DFT results

Crystal, Symmetry, System, Functional, Remark, Ionisation energy [eV]
HfSeTe, -, "neutral Hf vacancy (next to 4 Se and 2 Te) in a sheet, 27-atom cell", r2SCAN+D3(BJ), doubtful, 5.46
monoclinic Pb5S2SeTe2, C2/m, "(010)-oriented surface, 6.5 Å slab", DFT (r2SCAN), -, 4.53
SrPuO4, R-3m, "(11-20) surface, 5.8 Å film", hybrid DFT (HSE06), doubtful, 4.70
orthorhombic La2OS2, Cmc21, "(010)-oriented surface, 7.6 Å slab", HISS+SOC, -, 5.62
tetragonal Sr2CaBN3, P4/mmm, "(110)-oriented surface, 7.8 Å slab", HISS, -, 3.36
rhombohedral SrIn2SnO6, R-3, "(11-20)-oriented surface, 8.3 Å slab", HISS+SOC, -, 7.92
SrCuInS3, P21/m, "(010) surface, 7.8 Å film", DFT (PBEsol), -, 4.94
rhombohedral FrKCl2, R-3m, "(11-20)-oriented surface, 7.0 Å slab", hybrid DFT (HSE06), -, 6.20